Relaxed structures from a DFT study of an ordered monolayer of the amine C10H6F17N (R-NH2 → RNH2*, R = 1H,1H,2H,2H-perfluorodecyl) on bare tetragonal SrTiO3(001), SrO-ended

They can include metastable forms, forms that only their symmetry keeps from distorting, and reference structures, such as a clean host or a free molecule. Many lattices were held, and may come from another functional. Learned potentials proposed many of the starting structures, and made any amorphous part.

A slab (10 C, 17 F, 6 H, 1 N, 14 O, 6 Sr and 4 Ti atoms), relaxed in rev-vdW-DF2 with the first 10 atoms held:
58
Lattice="5.5023 0 0 0 5.5023 0 0 0 42" pbc="T T F"
O 5.495 0.001 1
O 2.754 2.752 1
Sr 2.751 0.003 1.193
Sr 5.499 2.754 1.193
Ti 5.501 0.002 2.918
O 1.31 1.441 2.95
Ti 2.749 2.753 2.918
O 4.061 1.313 2.957
O 4.188 4.064 2.958
O 1.437 4.192 2.951
O 0.008 0.001 4.939
Sr 2.752 0 4.94
Sr 0 2.748 4.943
O 2.739 2.753 4.936
O 1.449 1.298 6.92
O 4.189 1.437 6.902
O 1.303 4.055 6.92
O 4.053 4.198 6.902
Ti 0.005 5.49 6.944
Ti 2.754 2.746 6.953
Sr 2.772 0.002 8.676
Sr 5.498 2.716 8.711
O 5.479 0.01 8.898
O 2.763 2.76 8.894
H 0.74 4.892 10.9
N 5.47 3.041 11.435
H 1.947 3.67 11.408
H 4.519 3.367 11.63
C 0.959 4.102 11.647
H 0.148 2.235 12.04
F 2.426 0.97 12.527
C 0.936 4.678 13.074
H 0.07 5.344 13.21
F 3.292 4.609 13.364
C 2.184 5.443 13.428
H 0.837 3.864 13.81
F 3.938 2.064 14.631
F 1.209 1.599 14.799
C 2.114 0.565 14.862
C 3.441 1.111 15.48
F 4.326 0.076 15.563
F 1.623 5.11 15.706
F 2.422 2.782 16.846
F 5.137 3.221 16.76
C 3.289 1.73 16.92
F 5.498 1.2 17.623
C 4.623 2.245 17.564
F 2.771 0.771 17.738
F 0.82 4.325 18.884
C 4.466 2.829 19.017
F 3.6 3.883 18.973
F 1.179 2.295 19.729
C 0.296 3.335 19.661
F 3.956 1.859 19.829
C 0.164 3.91 21.111
F 4.826 4.966 21.147
F 1.392 4.321 21.506
F 5.227 2.968 21.972

A slab (10 C, 17 F, 6 H, 1 N, 14 O, 6 Sr and 4 Ti atoms), relaxed in rev-vdW-DF2 with the first 10 atoms held:
58
Lattice="5.5023 0 0 0 5.5023 0 0 0 42" pbc="T T F"
O 5.495 0.001 1
O 2.754 2.752 1
Sr 2.751 0.003 1.193
Sr 5.499 2.754 1.193
Ti 5.501 0.002 2.918
O 1.31 1.441 2.95
Ti 2.749 2.753 2.918
O 4.061 1.313 2.957
O 4.188 4.064 2.958
O 1.437 4.192 2.951
Sr 5.501 2.749 4.939
O 2.748 2.758 4.937
O 0.002 5.499 4.939
Sr 2.747 5.501 4.944
O 1.441 1.308 6.905
O 4.201 1.451 6.905
O 1.296 4.05 6.92
O 4.053 4.2 6.92
Ti 5.492 5.495 6.945
Ti 2.747 2.745 6.955
Sr 2.719 0 8.718
Sr 0.004 2.726 8.679
O 0.011 0.021 8.9
O 2.757 2.739 8.895
H 4.93 4.702 10.872
H 3.709 3.491 11.383
N 3.093 5.474 11.445
C 4.15 4.473 11.629
H 3.43 0.916 11.652
H 2.297 5.291 12.062
F 0.995 2.939 12.472
C 4.752 4.476 13.048
H 5.443 5.325 13.173
F 4.627 2.122 13.346
C 5.49 3.209 13.39
H 3.954 4.597 13.798
F 2.095 1.411 14.556
F 1.685 4.152 14.735
C 0.636 3.264 14.814
C 1.17 1.928 15.424
F 0.12 1.063 15.532
F 5.203 3.77 15.673
F 3.27 0.191 16.666
F 2.887 2.916 16.756
C 1.822 2.069 16.852
C 2.326 0.728 17.491
F 1.266 5.376 17.585
F 0.888 2.606 17.686
F 4.036 1.712 18.842
F 4.381 4.477 18.779
C 2.954 0.883 18.926
C 3.434 5.046 19.576
F 2.368 4.2 19.693
F 2.026 1.436 19.758
F 5.153 0.472 20.989
C 4.059 5.183 21.005
F 4.428 3.947 21.418
F 3.165 0.18 21.884

A slab (10 C, 17 F, 6 H, 1 N, 14 O, 6 Sr and 4 Ti atoms), relaxed in rev-vdW-DF2 with the first 10 atoms held:
58
Lattice="5.5023 0 0 0 5.5023 0 0 0 42" pbc="T T F"
O 5.495 0.001 1
O 2.754 2.752 1
Sr 2.751 0.003 1.193
Sr 5.499 2.754 1.193
Ti 5.501 0.002 2.918
O 1.31 1.441 2.95
Ti 2.749 2.753 2.918
O 4.061 1.313 2.957
O 4.188 4.064 2.958
O 1.437 4.192 2.951
O 0 0.005 4.937
Sr 0.001 2.751 4.939
O 2.748 2.751 4.939
Sr 2.751 5.499 4.944
O 1.449 1.303 6.914
O 4.202 1.45 6.919
Ti 2.755 2.742 6.945
O 1.301 4.049 6.907
O 4.061 4.191 6.911
Ti 0.001 5.5 6.954
Sr 0.019 2.758 8.68
Sr 2.744 5.469 8.714
O 0.008 0 8.895
O 2.736 2.769 8.9
H 3.543 2.153 10.853
N 2.761 0.324 11.437
H 4.746 0.93 11.377
H 1.816 0.667 11.634
C 3.766 1.378 11.616
H 2.935 5.034 12.06
F 5.344 3.686 12.403
C 3.764 1.998 13.027
H 2.926 2.704 13.138
F 0.609 1.832 13.353
C 5.044 2.72 13.356
H 3.63 1.216 13.791
F 1.402 4.784 14.435
F 4.139 4.495 14.619
C 4.993 3.425 14.752
C 0.838 3.937 15.351
F 1.656 2.861 15.53
F 4.452 2.547 15.647
F 2.608 0.566 16.438
F 5.415 0.268 16.554
C 0.717 4.685 16.733
C 2.078 5.183 17.326
F 2.928 4.121 17.445
F 0.148 3.838 17.639
C 2.012 0.415 18.734
F 2.969 1.387 18.721
F 0.792 1.014 18.885
F 1.54 3.875 19.908
F 3.612 4.679 19.992
C 2.289 5.013 19.982
C 1.963 0.187 21.354
F 0.632 0.36 21.504
F 2.579 1.386 21.459
F 2.408 4.884 22.344

A slab (20 C, 34 F, 12 H, 2 N, 42 O, 18 Sr and 12 Ti atoms), relaxed in rev-vdW-DF2 with the first 30 atoms held:
140
Lattice="-5.5023 11.0046 0 -5.5023 -5.5023 0 0 0 42" pbc="T T F"
O -5.509 0.001 1
O -0.007 0.001 1
O -8.251 2.752 1
O -2.748 2.752 1
O -5.509 5.503 1
O -8.251 8.255 1
Sr -5.506 -2.748 1.193
Sr -8.254 0.002 1.193
Sr -2.751 0.002 1.193
Sr -5.506 2.754 1.193
Sr -8.254 5.505 1.193
Sr -5.506 8.256 1.193
O -4.192 -4.062 2.95
Ti -2.753 -2.749 2.918
Ti -5.504 0.002 2.918
Ti -0.002 0.002 2.918
O -4.192 1.441 2.95
Ti -8.255 2.753 2.918
Ti -2.753 2.753 2.918
Ti -5.504 5.505 2.918
O -4.192 6.943 2.95
O -6.817 -1.438 2.958
O -4.065 -1.311 2.951
O -6.943 1.313 2.957
O -1.441 1.313 2.957
O -6.817 4.064 2.958
O -9.568 4.192 2.951
O -4.065 4.192 2.951
O -6.943 6.816 2.957
O -6.817 9.567 2.958
O -5.506 -5.492 4.937
O -2.753 -2.752 4.932
Sr -5.502 -2.749 4.945
Sr -8.248 0.004 4.942
O -5.519 -0.001 4.931
Sr -2.752 -0.006 4.936
Sr -5.507 2.745 4.946
O -8.255 2.751 4.942
O -2.748 2.757 4.943
Sr -8.259 5.5 4.941
O -5.498 5.502 4.942
Sr -5.5 8.261 4.938
O -4.202 -1.456 6.899
O -6.958 -1.302 6.928
O -1.457 -1.288 6.908
O -4.038 1.286 6.876
O -6.794 1.471 6.927
O -1.288 1.465 6.938
Ti -2.749 2.743 6.939
O -9.72 4.039 6.901
O -4.22 4.04 6.919
O -6.969 4.221 6.921
Ti -5.503 5.502 6.939
O -9.534 6.787 6.91
O -4.041 6.794 6.926
O -6.781 6.971 6.9
Ti -8.248 8.251 6.938
Ti -5.499 -5.496 6.956
Ti -5.498 0.002 6.952
Ti -8.256 2.754 6.961
Sr -5.442 -2.737 8.731
Sr -2.766 -0.013 8.689
Sr -5.49 2.747 8.724
Sr -8.257 5.5 8.716
Sr -2.748 5.48 8.687
Sr -5.517 8.274 8.686
O -5.472 0.025 8.871
O -2.832 2.72 8.901
O -8.279 2.791 8.917
O -10.987 5.486 8.895
O -5.522 5.515 8.908
O -8.243 8.247 8.877
H -1.989 2.579 10.515
H -5.214 5.769 10.8
H -8.432 1.713 10.972
N -6.682 -2.743 11.162
N -8.195 0.75 11.261
F -2.479 -0.4 11.401
H -0.446 0.834 11.481
H -6.859 -1.864 11.649
H -7.222 0.772 11.584
F -7.929 5.697 11.615
F -3.839 1.331 11.681
F -5.931 3.665 11.827
C -5.053 5.883 11.908
C -6.307 -3.81 12.077
H -5.395 6.887 12.214
H -3.367 4.602 12.346
C -3.577 5.685 12.285
F -4.781 -1.083 12.368
C -3.006 0.471 12.366
F -9.234 3.752 12.433
C -5.916 4.843 12.578
H -5.452 -3.473 12.684
C -7.393 5.269 12.806
C -1.889 1.2 13.066
C -3.901 -0.472 13.221
H -3.399 6.1 13.293
C -8.351 4.145 13.404
H -2.33 2.04 13.628
F -7.376 6.349 13.65
F -3.096 -1.435 13.768
H -1.436 0.508 13.795
F -7.62 3.057 13.779
F -5.436 4.494 13.837
F -5.364 1.298 13.866
F -6.805 -0.935 14.014
F -9.837 5.764 14.331
F -5.834 9.149 14.269
C -4.737 0.192 14.363
C -9.183 4.604 14.646
C -5.829 -0.762 14.963
F -4.262 7.803 15.063
C -4.766 9.069 15.12
F -5.261 -1.973 15.232
F -3.893 0.582 15.369
F -8.321 4.833 15.68
F -3.334 5.026 15.692
F -6.784 1.093 16.142
C -6.532 -0.243 16.267
F -2.229 3.186 16.266
F -2.133 -1.603 16.373
F -6.671 7.4 16.351
C -2.392 4.518 16.537
C -5.264 9.326 16.587
F -5.4 10.672 16.785
C -6.637 8.644 16.91
F -5.693 -0.437 17.324
F -9.823 3.345 17.451
F -5.264 5.063 17.563
F -4.607 2.965 17.655
C -2.93 4.652 17.997
C -4.421 4.203 18.171
F -8.342 0.456 18.388
C -6.942 8.487 18.435
F -8.224 8.087 18.58
F -2.169 3.885 18.827
F -6.137 7.566 19.004
F -6.779 9.671 19.071
F -4.712 4.174 19.49

A slab (20 C, 34 F, 12 H, 2 N, 42 O, 18 Sr and 12 Ti atoms), relaxed in rev-vdW-DF2 with the first 30 atoms held:
140
Lattice="-5.5023 11.0046 0 -5.5023 -5.5023 0 0 0 42" pbc="T T F"
O -5.509 0.001 1
O -0.007 0.001 1
O -8.251 2.752 1
O -2.748 2.752 1
O -5.509 5.503 1
O -8.251 8.255 1
Sr -5.506 -2.748 1.193
Sr -8.254 0.002 1.193
Sr -2.751 0.002 1.193
Sr -5.506 2.754 1.193
Sr -8.254 5.505 1.193
Sr -5.506 8.256 1.193
O -4.192 -4.062 2.95
Ti -2.753 -2.749 2.918
Ti -5.504 0.002 2.918
Ti -0.002 0.002 2.918
O -4.192 1.441 2.95
Ti -8.255 2.753 2.918
Ti -2.753 2.753 2.918
Ti -5.504 5.505 2.918
O -4.192 6.943 2.95
O -6.817 -1.438 2.958
O -4.065 -1.311 2.951
O -6.943 1.313 2.957
O -1.441 1.313 2.957
O -6.817 4.064 2.958
O -9.568 4.192 2.951
O -4.065 4.192 2.951
O -6.943 6.816 2.957
O -6.817 9.567 2.958
O -2.772 -2.76 4.937
Sr -5.503 -2.749 4.942
Sr -8.25 0.005 4.938
O -5.501 -0.001 4.937
Sr -2.755 0.003 4.941
O -8.264 2.758 4.934
Sr -5.508 2.753 4.941
O -2.752 2.754 4.942
O -10.989 5.508 4.945
Sr -8.254 5.506 4.942
O -5.504 5.5 4.932
Sr -5.501 8.254 4.942
Ti -2.752 -2.741 6.947
O -4.216 -1.456 6.913
O -6.968 -1.286 6.925
O -1.467 -1.287 6.881
O -4.039 1.29 6.914
O -6.787 1.467 6.898
O -1.299 1.453 6.914
Ti -2.752 2.751 6.946
O -9.726 4.032 6.931
O -4.218 4.032 6.914
O -6.966 4.212 6.908
Ti -5.497 5.504 6.94
O -4.037 6.785 6.896
O -6.79 6.973 6.906
Ti -5.504 0.005 6.954
Ti -8.253 2.758 6.95
O -9.549 6.79 6.952
Ti -5.497 10.996 6.952
Sr -5.506 -2.773 8.693
Sr -2.737 -0.001 8.69
Sr -5.498 2.749 8.71
Sr -8.192 5.537 8.718
Sr -2.766 5.523 8.689
Sr -5.529 8.245 8.718
O -2.724 -2.708 8.889
O -5.502 0.033 8.901
O -0.062 -0.043 8.915
O -8.248 2.713 8.886
O -2.762 2.75 8.912
O -5.506 5.507 8.874
H -10.104 5.361 10.728
H -8.968 3.249 10.938
H -2.304 3.123 10.99
H -6.043 -0.578 11.056
H -4.217 -2.123 11.232
N -9.189 5.308 11.22
N -5.183 -2.447 11.355
F -3.181 5.495 11.38
C -6.064 -1.368 11.832
F -4.705 3.013 11.808
C -8.87 3.988 11.756
F -5.952 8.112 11.829
H -9.118 6.041 11.927
H -5.155 -3.213 12.034
C -1.968 3.539 11.971
H -7.797 3.97 12.012
C -2.982 4.557 12.401
F -5.335 4.988 12.594
H -1.962 2.717 12.71
C -4.412 3.995 12.731
F -6.203 10.151 12.681
H -5.736 -0.926 12.792
C -5.602 8.919 12.903
C -9.608 3.533 13.027
F -8.34 8.028 13.081
H -9.232 2.536 13.315
F -8.063 -0.196 13.484
F -6.526 2.141 13.523
H -9.399 4.217 13.864
C -4.581 3.389 14.17
C -6.263 8.321 14.193
F -3.74 2.31 14.294
F -5.934 6.994 14.285
C -7.815 8.443 14.276
F -2.651 -1.254 14.474
C -6.031 2.918 14.526
F -5.08 -2.586 14.642
F -6.814 4.034 14.645
F -8.56 6.287 14.983
F -4.239 4.332 15.091
F -5.736 8.965 15.282
C -8.478 7.584 15.414
F -5.734 -4.9 15.602
F -5.835 0.789 15.607
F -8.486 2.007 15.575
C -4.42 -2.929 15.793
C -6.121 2.097 15.875
C -5.277 -4.012 16.534
C -7.537 2.183 16.543
F -1.637 2.971 16.467
F -7.702 7.626 16.532
F -4.314 -1.826 16.584
F -2.756 0.56 16.662
F -5.203 2.571 16.766
F -8.05 -0.08 17.068
F -7.686 3.427 17.089
C -6.511 -3.422 17.291
F -9.988 6.333 17.429
C -2.072 1.019 17.729
C -7.793 1.118 17.66
F -4.591 7.278 17.856
F -6.083 -2.776 18.411
F -1.479 -0.023 18.356
F -6.682 0.996 18.445
F -2.944 1.601 18.582
C -3.502 6.955 18.592
F -3.791 5.865 19.339
F -8.713 2.476 19.421

A slab (20 C, 34 F, 12 H, 2 N, 42 O, 18 Sr and 12 Ti atoms), relaxed in rev-vdW-DF2 with the first 30 atoms held:
140
Lattice="-5.5023 11.0046 0 -5.5023 -5.5023 0 0 0 42" pbc="T T F"
O -5.509 0.001 1
O -0.007 0.001 1
O -8.251 2.752 1
O -2.748 2.752 1
O -5.509 5.503 1
O -8.251 8.255 1
Sr -5.506 -2.748 1.193
Sr -8.254 0.002 1.193
Sr -2.751 0.002 1.193
Sr -5.506 2.754 1.193
Sr -8.254 5.505 1.193
Sr -5.506 8.256 1.193
O -4.192 -4.062 2.95
Ti -2.753 -2.749 2.918
Ti -5.504 0.002 2.918
Ti -0.002 0.002 2.918
O -4.192 1.441 2.95
Ti -8.255 2.753 2.918
Ti -2.753 2.753 2.918
Ti -5.504 5.505 2.918
O -4.192 6.943 2.95
O -6.817 -1.438 2.958
O -4.065 -1.311 2.951
O -6.943 1.313 2.957
O -1.441 1.313 2.957
O -6.817 4.064 2.958
O -9.568 4.192 2.951
O -4.065 4.192 2.951
O -6.943 6.816 2.957
O -6.817 9.567 2.958
Sr -5.507 -2.748 4.941
O -2.749 -2.743 4.939
O -5.497 0.004 4.934
Sr -2.754 0.001 4.942
O -0.008 -0.002 4.937
O -8.26 2.749 4.942
O -2.761 2.748 4.937
Sr -5.5 2.753 4.942
Sr -8.255 5.504 4.942
O -5.498 5.504 4.94
Sr -2.756 5.5 4.938
Sr -5.506 8.257 4.939
O -4.216 -1.464 6.916
O -6.972 -1.284 6.894
O -1.458 -1.292 6.933
Ti -5.511 0.001 6.945
Ti -0.007 0.012 6.95
O -4.043 1.291 6.922
O -6.789 1.473 6.91
O -1.286 1.472 6.914
Ti -8.254 2.754 6.944
O -4.22 4.038 6.917
O -9.701 4.055 6.907
O -6.965 4.213 6.917
O -9.544 6.796 6.892
O -4.039 6.792 6.927
O -6.796 6.96 6.908
Ti -8.255 8.25 6.948
Ti -2.755 2.749 6.954
Ti -5.504 5.503 6.956
Sr -5.491 -2.742 8.707
Sr -2.8 -0.02 8.719
Sr -5.515 2.752 8.709
Sr -8.268 5.507 8.692
Sr -2.743 5.486 8.697
Sr -5.494 8.284 8.676
O -5.526 -0.009 8.877
O -8.245 2.752 8.916
O -2.746 2.774 8.894
O -10.97 5.532 8.887
O -5.514 5.491 8.902
O -8.278 8.218 8.902
H -0.788 0.537 10.936
H -1.8 1.993 11.073
H -8.798 2.352 11.067
H -5.237 6.225 11.107
H -6.9 7.961 11.153
N -5.91 8.184 11.322
F -2.751 5.367 11.44
N -2.788 0.217 11.455
C -1.569 1.026 11.555
F -6.252 1.703 11.719
H -3.609 0.696 11.829
H -2.708 -0.683 11.932
C -5.166 7.036 11.859
C -9.203 1.963 12.033
H -5.872 8.987 11.955
F -4.948 -2.705 12.131
C -8.338 0.816 12.467
F -9.792 6.201 12.47
C -6.847 1.13 12.817
H -9.128 2.768 12.787
H -5.567 6.661 12.82
C -5.11 -3.797 12.969
C -1.048 1.254 12.988
F -6.214 -0.058 13.061
F -8.048 8.399 13.367
H -1.646 2.011 13.523
F -3.365 5.631 13.542
H -1.094 0.32 13.574
F -6.834 3.379 13.597
F -4.262 2.198 13.653
C -6.614 2.101 14.037
C -4.552 -3.406 14.374
F -7.963 6.459 14.443
C -8.498 7.714 14.469
F -5.11 -2.211 14.744
C -5.177 2.003 14.661
F -5.754 8.464 14.878
F -7.511 1.828 15.031
F -5.019 0.751 15.172
F -4.951 -4.361 15.273
F -2.613 3.684 15.325
F -5.167 4.284 15.417
F -2.681 -1.191 15.521
C -7.976 8.481 15.739
C -4.857 3.019 15.813
C -6.452 8.23 16.037
F -9.238 4.152 16.167
F -2.884 1.719 16.306
C -3.344 3.005 16.257
F -6.291 6.926 16.395
F -3.19 -2.909 16.834
F -5.631 2.691 16.892
F -0.669 -0.582 16.997
F -6.725 -0.416 17.182
C -5.833 9.115 17.181
C -9.77 3.532 17.261
F -3.877 7.727 17.264
F -6.296 -2.516 17.684
C -3.099 3.658 17.66
F -3.841 4.8 17.767
C -7.109 -1.465 17.939
F -7.797 4.188 18.397
F -6.361 8.69 18.367
C -9.143 4.212 18.525
F -3.49 2.781 18.627
F -9.545 5.498 18.628
F -6.983 -1.124 19.241
F -9.482 3.551 19.651

A slab (20 C, 34 F, 12 H, 2 N, 42 O, 18 Sr and 12 Ti atoms), relaxed in rev-vdW-DF2 with the first 30 atoms held:
140
Lattice="-5.5023 11.0046 0 -5.5023 -5.5023 0 0 0 42" pbc="T T F"
O -5.509 0.001 1
O -0.007 0.001 1
O -8.251 2.752 1
O -2.748 2.752 1
O -5.509 5.503 1
O -8.251 8.255 1
Sr -5.506 -2.748 1.193
Sr -8.254 0.002 1.193
Sr -2.751 0.002 1.193
Sr -5.506 2.754 1.193
Sr -8.254 5.505 1.193
Sr -5.506 8.256 1.193
O -4.192 -4.062 2.95
Ti -2.753 -2.749 2.918
Ti -5.504 0.002 2.918
Ti -0.002 0.002 2.918
O -4.192 1.441 2.95
Ti -8.255 2.753 2.918
Ti -2.753 2.753 2.918
Ti -5.504 5.505 2.918
O -4.192 6.943 2.95
O -6.817 -1.438 2.958
O -4.065 -1.311 2.951
O -6.943 1.313 2.957
O -1.441 1.313 2.957
O -6.817 4.064 2.958
O -9.568 4.192 2.951
O -4.065 4.192 2.951
O -6.943 6.816 2.957
O -6.817 9.567 2.958
Sr -5.501 -2.752 4.94
O -5.501 -0.001 4.93
Sr -2.753 -0.005 4.942
O -2.756 2.747 4.937
O -8.258 2.761 4.941
Sr -5.506 2.758 4.934
O -10.996 5.506 4.942
Sr -8.259 5.51 4.945
O -5.5 5.505 4.939
Sr -2.758 5.504 4.938
O -8.26 8.245 4.939
Sr -5.512 8.258 4.943
O -4.208 -1.451 6.909
O -6.979 -1.28 6.902
O -1.466 -1.286 6.903
Ti -5.512 0.009 6.935
O -4.044 1.291 6.91
O -6.79 1.474 6.893
O -1.295 1.461 6.916
Ti -8.257 2.754 6.941
Ti -2.762 2.753 6.94
O -9.717 4.037 6.918
O -4.218 4.038 6.907
O -6.962 4.216 6.925
O -9.552 6.798 6.934
O -4.031 6.789 6.912
O -6.785 6.969 6.916
Ti -2.759 -2.751 6.964
Ti -0.012 0.008 6.957
Ti -5.506 5.506 6.954
Sr -5.56 -2.68 8.689
Sr -2.775 -0.018 8.709
Sr -5.486 2.733 8.69
Sr -8.27 5.488 8.707
Sr -2.76 5.514 8.709
Sr -5.507 8.268 8.697
O -5.524 0.008 8.865
O -8.244 2.733 8.913
O -2.759 2.746 8.896
O -5.467 5.511 8.901
O -8.219 8.267 8.903
O -5.516 10.958 8.905
H -5.188 -4.563 10.665
H -7.768 3.145 11.014
N -5.131 -3.633 11.128
H -5.948 4.906 11.124
H -4.154 -3.33 11.163
H -2.145 1.842 11.283
H -7.451 6.73 11.264
F -5.413 2.254 11.38
N -7.813 5.776 11.384
F -3.085 -0.348 11.626
C -6.757 4.881 11.879
F -0.913 -0.713 11.953
F -7.937 0.735 12.04
C -7.352 3.473 11.998
H -8.581 5.84 12.058
C -1.768 1.523 12.277
C -5.802 -3.554 12.422
C -1.994 0.032 12.406
C -6.319 2.469 12.422
F -5.886 0.119 12.624
H -8.176 3.469 12.733
H -5.779 -2.506 12.758
C -6.853 1.053 12.833
H -6.34 5.2 12.853
F -2.856 -2.59 12.99
H -2.405 2.013 13.027
H -5.316 -4.153 13.218
F -5.541 2.916 13.479
C -2.285 -0.444 13.866
F -2.195 4.137 13.958
C -2.26 -1.999 14.073
F -6.463 8.588 14.128
F -3.508 0.043 14.241
C -7.29 0.958 14.337
F -3.953 5.445 14.319
F -8.407 6.259 14.544
F -1.345 0.1 14.703
F -8.014 2.073 14.671
C -2.66 5.201 14.68
F -4.351 -2.314 15.142
F -6.165 0.918 15.107
C -3.017 -2.499 15.356
F -3.844 2.835 15.669
C -8.246 6.993 15.695
F -9.842 4.32 15.758
F -6.954 6.873 16.111
C -2.616 4.814 16.2
F -2.631 -1.75 16.432
F -6.906 -1.26 16.468
F -4.965 -4.291 16.607
C -3.737 3.803 16.625
F -7.821 4.364 16.678
F -4.922 4.477 16.707
C -9.112 4.786 16.813
C -9.168 6.356 16.801
F -8.253 0.45 16.942
F -5.322 1.607 17.735
F -2.518 2.128 17.808
F -4.313 8.299 17.899
C -3.46 3.096 17.995
F -8.762 6.834 18.015
C -9.693 4.127 18.108
F -5.41 10.138 18.396
C -4.715 2.416 18.633
F -2.986 4.01 18.893
F -5.602 3.337 19.066
F -8.871 4.325 19.16
F -4.317 1.673 19.689

A slab (10 C, 17 F, 6 H, 1 N, 28 O, 12 Sr and 8 Ti atoms), relaxed in rev-vdW-DF2 with the first 20 atoms held:
82
Lattice="5.5023 0 0 0 11.0046 0 0 0 42" pbc="T T F"
O 5.495 0.001 1
O 2.754 2.752 1
O 5.495 5.503 1
O 2.754 8.255 1
Sr 2.751 0.003 1.193
Sr 5.499 2.754 1.193
Sr 2.751 5.505 1.193
Sr 5.499 8.256 1.193
Ti 5.501 0.002 2.918
O 1.31 1.441 2.95
Ti 2.749 2.753 2.918
Ti 5.501 5.505 2.918
O 1.31 6.943 2.95
Ti 2.749 8.256 2.918
O 4.061 1.313 2.957
O 4.188 4.064 2.958
O 1.437 4.192 2.951
O 4.061 6.816 2.957
O 4.188 9.567 2.958
O 1.437 9.694 2.951
Sr 2.75 0.006 4.935
Sr 0.001 2.762 4.937
O 2.74 2.763 4.935
O 0.008 5.507 4.949
Sr 2.751 5.501 4.947
O 2.743 8.244 4.947
Sr 5.497 8.251 4.939
O 0.003 10.998 4.928
Ti 5.5 0.008 6.937
O 1.49 1.263 6.897
O 4.239 1.487 6.887
O 1.27 4.019 6.933
O 4.03 4.225 6.916
O 1.478 6.775 6.94
O 4.231 6.986 6.926
Ti 2.743 8.256 6.947
O 1.265 9.518 6.914
O 4.017 9.734 6.91
Ti 2.751 2.753 6.951
Ti 0.003 5.503 6.968
Sr 2.748 0.009 8.709
Sr 5.495 2.732 8.705
Sr 2.779 5.502 8.733
Sr 5.476 8.279 8.695
O 5.494 0.021 8.863
O 2.761 2.709 8.89
O 5.485 5.495 8.921
O 2.756 8.281 8.918
H 2.053 7.918 10.923
H 1.169 5.127 11.145
N 2.165 5.248 11.382
F 1.795 10.493 11.402
F 4.613 1.153 11.635
F 5.265 9.577 11.593
H 2.525 4.35 11.714
H 0.546 7.249 11.655
C 1.589 7.547 11.871
F 1.124 2.003 11.988
C 0.884 9.956 12.286
C 2.352 6.318 12.372
H 3.429 6.55 12.441
C 0.044 1.427 12.598
F 4.608 3.579 12.658
C 1.53 8.663 12.883
C 0.475 0.084 13.285
F 2.79 8.992 13.341
H 2.011 6.043 13.387
C 4.854 2.517 13.504
F 3.665 2.018 13.925
F 0.786 8.3 13.998
F 4.936 10.656 14.049
F 1.542 0.351 14.098
F 1.409 3.346 14.351
F 5.393 5.448 14.523
C 0.128 3.08 14.733
F 3.662 4.326 15.328
C 5.023 4.404 15.32
F 0.142 2.126 15.71
C 5.478 4.735 16.779
F 1.323 4.665 16.884
F 5.08 5.989 17.083
F 4.921 3.88 17.66

A slab (10 C, 17 F, 6 H, 1 N, 28 O, 12 Sr and 8 Ti atoms), relaxed in rev-vdW-DF2 with the first 20 atoms held:
82
Lattice="5.5023 0 0 0 11.0046 0 0 0 42" pbc="T T F"
O 5.495 0.001 1
O 2.754 2.752 1
O 5.495 5.503 1
O 2.754 8.255 1
Sr 2.751 0.003 1.193
Sr 5.499 2.754 1.193
Sr 2.751 5.505 1.193
Sr 5.499 8.256 1.193
Ti 5.501 0.002 2.918
O 1.31 1.441 2.95
Ti 2.749 2.753 2.918
Ti 5.501 5.505 2.918
O 1.31 6.943 2.95
Ti 2.749 8.256 2.918
O 4.061 1.313 2.957
O 4.188 4.064 2.958
O 1.437 4.192 2.951
O 4.061 6.816 2.957
O 4.188 9.567 2.958
O 1.437 9.694 2.951
Sr 2.75 0.007 4.936
Sr 0.002 2.757 4.938
O 2.737 2.764 4.937
Sr 2.754 5.499 4.948
O 2.742 8.243 4.945
Sr 5.498 8.252 4.938
O 0.004 11 4.927
O 0.009 5.505 4.952
Ti 5.502 0.007 6.939
O 1.494 1.258 6.903
O 4.244 1.492 6.886
O 1.267 4.016 6.94
O 4.029 4.227 6.918
O 1.481 6.77 6.943
O 4.235 6.988 6.923
Ti 2.746 8.257 6.947
O 1.259 9.513 6.912
O 4.01 9.74 6.907
Ti 2.754 2.75 6.957
Ti 0.009 5.499 6.963
Sr 2.749 0.002 8.721
Sr 5.494 2.726 8.707
Sr 2.802 5.514 8.735
Sr 5.479 8.277 8.689
O 5.489 0.02 8.861
O 2.763 2.704 8.892
O 5.473 5.499 8.928
O 2.757 8.28 8.911
H 0.964 5.178 10.787
H 1.904 7.857 10.959
N 1.884 5.212 11.272
F 1.597 10.408 11.407
H 0.269 7.291 11.48
F 4.56 1.191 11.599
H 2.124 4.272 11.598
F 5.019 9.598 11.58
C 1.301 7.495 11.824
F 1.081 1.962 12.07
C 0.654 9.913 12.281
C 1.886 6.189 12.366
C 5.451 1.42 12.614
F 4.603 3.595 12.612
H 2.924 6.354 12.7
C 1.223 8.581 12.869
H 1.303 5.865 13.248
C 0.307 0.051 13.292
F 2.469 8.846 13.401
C 4.752 2.542 13.482
F 3.515 2.105 13.843
F 0.406 8.211 13.927
F 1.396 0.247 14.093
F 4.747 10.672 14.055
F 1.2 3.55 14.38
F 4.257 5.136 14.696
C 5.483 3.059 14.758
F 0.165 2.01 15.609
C 4.717 4.176 15.552
F 1.02 5.684 16.059
F 3.653 3.605 16.184
C 0.083 4.901 16.636
F 0.694 4.003 17.441
F 4.774 5.678 17.385
